DFT results

Q: What does r2SCAN give for YIn5 (Cmmm)?
A: The unscreened plasma energy of free electrons is 5.87 eV, the least unscreened plasma energy over polarisations is 5.46 eV, the lowest plasmon is 11.71 eV, the plasmonic quality −ε1/ε2 at 633 nm is 0.82, the sunlight absorbed by an opaque piece is 22 % and the daylight through a 10 nm film is 13 %.

Task: estimate the r2SCAN result for AgS6Ta3 (P63/mcm).
Answer: volume 20 Å³ per atom

Task: estimate the r2SCAN+rVV10 result for Fr2Po2Pt (Immm).
Answer: electrons per atom (filled shells, Pt 5d) 9.1, band centre from the valence band top (filled shells, Pt 5d) -2.40 eV, electrons per atom (filled shells, Po 6p) 4.6 and band centre from the valence band top (filled shells, Po 6p) -2.20 eV

Task: estimate the r2SCAN result for LiPd2Tl (I4/mmm).
Answer: reflectance (450 nm) 49 %, reflectance (550 nm) 61 %, reflectance (633 nm) 64 % and reflectance (650 nm) 64 %

Q: What does HSE06 give for AuH6NaSi (P1)?
A: The calculated least direct gap is 4.18 eV, the calculated band gap with spin-orbit coupling is 3.92 eV and the calculated least direct gap with spin-orbit coupling is 4.01 eV.

Q: What does r2SCAN+U+rVV10 give for Cl6Mn2Zn (C2/c)?
A: The field gradient Vzz (Zn) is -0.28 ×10²¹ V/m², the field gradient's asymmetry (Zn) is 0.14, the quadrupole coupling size (Zn) is 0.838 MHz, the highest NQR line (Zn) is 0.250 MHz, the field gradient Vzz (Mn) is 4.22 ×10²¹ V/m² and the field gradient's asymmetry (Mn) is 0.58.

Task: estimate the r2SCAN result for DyH3 (P-3c1).
Answer: bulk over shear modulus 1.43, longitudinal sound speed 4.76 km/s, transverse sound speed 2.87 km/s, mean sound speed 3.17 km/s, Debye temperature 446 K and minimum lattice thermal conductivity 1.3 W/(m K)

Q: What does r2SCAN give for NpO6RbTa (Imma)?
A: The electron density of states mass is 3.6 m_e, the effective density of conduction states at 300 K is 1.7e+20 per cm³, the distance to the next conduction band of its spin is 0.00 eV, the hole density of states mass is 39 m_e, the effective density of valence states at 300 K is 6.1e+21 per cm³ and the distance to the next valence band of its spin is 0.00 eV.

Task: estimate the r2SCAN result for AlHfSc (I4mm).
Answer: quadrupole coupling size (Hf) 716 MHz, highest NQR line (Hf) 154 MHz, field gradient Vzz (Al) -1.81 ×10²¹ V/m², field gradient's asymmetry (Al) 0.00, quadrupole coupling size (Al) 6.42 MHz and highest NQR line (Al) 1.93 MHz

Q: What does r2SCAN+U give for NaMgFe(SO4)3 (R-3)?
A: The energy above hull is 0.0 meV/atom and the density is 2.81 g/cm³.

Q: What does r2SCAN give for Fe16Si7Zr6 (I4/mmm)?
A: The volume is 14 Å³ per atom.

Q: What does r2SCAN give for Sr2Cu4AuAs3 (P-4m2)?
A: The reflectance (450 nm) is 38 %, the reflectance (550 nm) is 41 %, the reflectance (633 nm) is 51 % and the reflectance (650 nm) is 49 %.